DFT results

gaseous Rh(C2H4)⁻, singlet, anion of: (ethylene)rhodium | PBE0-D3(BJ)//ωB97X-D3(BJ) | E(triplet) − E(singlet) 0.20 eV
gaseous HfH2Cl⁻, singlet, anion of: chlorodihydridohafnium | B2GP-PLYP-D3(BJ)//ωB97X-D3(BJ) | E(triplet) − E(singlet) 0.21 eV
gaseous ZrCp2Cl⁻, singlet, anion of: chlorobis(cyclopentadienyl)zirconium | PBE0-D3(BJ)//ωB97X-D3(BJ) (remark: a ground state's spin is unsure) | E(triplet) − E(singlet) -0.02 eV
gaseous AsI2⁻, singlet, anion of: arsenic diiodide | ωB97M-V//ωB97X-D3(BJ) (remark: a ground state's spin is unsure) | E(triplet) − E(singlet) 0.12 eV
gaseous CHF=CF⁺, singlet, cation of: 1,2-difluorovinyl radical | B2GP-PLYP-D3(BJ)//ωB97X-D3(BJ) (remark: a ground state's spin is unsure) | E(triplet) − E(singlet) 0.23 eV
gaseous MoCp2(OMe)2, name: bis(cyclopentadienyl)dimethoxomolybdenum | B2GP-PLYP-D3(BJ)//ωB97X-D3(BJ) | E(triplet) − E(singlet) 0.71 eV
gaseous Ni(PH3), name: (phosphine)nickel | B2GP-PLYP-D3(BJ)//ωB97X-D3(BJ) | E(triplet) − E(singlet) 1.36 eV
gaseous AsBr2⁻, singlet, anion of: arsenic dibromide | PBE0-D3(BJ)//ωB97X-D3(BJ) (remark: a ground state's spin is unsure) | E(triplet) − E(singlet) -0.05 eV
gaseous HfCl2(NH3), name: amminedichlorohafnium | PBE0-D3(BJ)//ωB97X-D3(BJ) | E(triplet) − E(singlet) 0.17 eV
gaseous Ta(NH2)3, name: triamidotantalum | PBE0-D3(BJ)//ωB97X-D3(BJ) | E(triplet) − E(singlet) 0.08 eV
gaseous Rh(CO)(PH3)⁺, singlet, cation of: carbonyl(phosphine)rhodium | B2GP-PLYP-D3(BJ)//ωB97X-D3(BJ) (remark: a ground state's spin is unsure) | E(triplet) − E(singlet) 0.36 eV
gaseous Ir(O2CH)2⁻, singlet, anion of: bis(formato)iridium | r2SCAN-D4//ωB97X-D3(BJ) (remark: a ground state's spin is unsure) | E(triplet) − E(singlet) 0.06 eV
gaseous Ta(SH)3, name: tris(sulfanyl)tantalum | PBE0-D3(BJ)//ωB97X-D3(BJ) (remark: a ground state's spin is unsure; the neutral has a lower form) | E(triplet) − E(singlet) -0.10 eV
gaseous Ir(PMe3)⁻, singlet, anion of: (trimethylphosphine)iridium | ωB97M-V//ωB97X-D3(BJ) (remark: a ground state's spin is unsure; more diffuse functions might bind the anion more; the ion is at best metastable) | E(triplet) − E(singlet) 0.02 eV
gaseous NHF⁺, singlet, cation of: fluorohydridonitrogen | r2SCAN-D4//ωB97X-D3(BJ) (remark: a ground state's spin is unsure) | E(triplet) − E(singlet) -0.02 eV
gaseous Cu(CO)⁻, singlet, in loosely held pieces, anion of: carbonylcopper | PBE0-D3(BJ)//ωB97X-D3(BJ) (remark: a ground state's spin is unsure) | E(triplet) − E(singlet) 0.29 eV